First-principles data

Formula  Symmetry  System  Theory  Calculated smallest direct gap [eV]
Co3InSnS2  R-3m  +3% biaxial strain in the (11-20) plane  SCAN  0.609